- a Si dangling bond (backed by three N) with added H near the interface of SiO2 on Si3N4, 6.8 Å into the amorphous Si3N4 from interface 1: r2SCAN (remark: one site in one model; a lower structure may be missing; not checked against measurements) H binding energy with EF at the valence band edge of a-Si₃N₄ (free-atom reference, positive = bound) 0.88 eV, energy released on binding a free H atom, with the Fermi level at mid-gap of amorphous Si₃N₄ 2.65 eV, hydrogen binding energy (positive when bound, relative to the free atom) for EF at the bottom of the conduction band of amorphous Si₃N₄ 2.93 eV
- (2×2)-O_fcc/Ir(111) at θ_O = 0.25, S atom (bonded to 3 Ir of the surface) of adsorbed atomic S, coverage 0.98 per nm²: r2SCAN ΔSCF on r2SCAN+rVV10 geometries (remark: not checked against measurements) XPS chemical shift of S 2p3/2 vs. S bonded to 2 H in H₂S(g) (adsorbate-free surface work function added) -2.54 eV, initial-state component of the S 2p3/2 XPS chemical shift with respect to S coordinated by 2 H in gaseous H₂S, after addition of the adsorbate-free substrate's work function 2.23 eV, core-hole relaxation component of the sulfur 2p3/2 binding energy shift relative to S bonded to 2 H in an isolated H₂S molecule, vacuum-aligned by adding the work function of the adsorbate-free slab -4.77 eV
- (101) face of alpha-cristobalite SiO₂ carrying 4.9 hydroxyls per square nanometre as single silanols, Zr atom (in C6H20HfN3O3Zr; bonded to 2 O and 3 N) of the adsorbed product of the step Hf-O-H* + Zr(NMe2)4 → Hf-O-Zr(NMe2)3* + HNMe2 (earlier: HfCl4 binds at O-H and loses Cl as HCl, then H2O replaces the grafted group's Cl with OH, releasing HCl (three times)), coverage 0.61 per nm²: HSE06 ΔSCF on r2SCAN+rVV10 geometries (remark: not checked against measurements; the product may have lower forms; less sure for a transition metal in a compound) core-level Zr 3d5/2 binding-energy shift (relative to Zr bonded to 4 N in gaseous Zr(NMe2)4) 0.70 eV
- hydroxylated MgO(111), with 13.1 bridging OH per nm², band of the rock of CH3 bonded to Si (the 2nd highest in wavenumber of 3 such; 2 modes per cell) at the reacting site after the step O-H* + SiMe3(NMe2) → O-SiMe3* + HNMe2, 0.9 nm² cell: rev-vdW-DF2 (remark: such values missed their lab check in r2SCAN+rVV10; the product may have lower forms) intensity-weighted band centre (harmonic) 748 cm⁻¹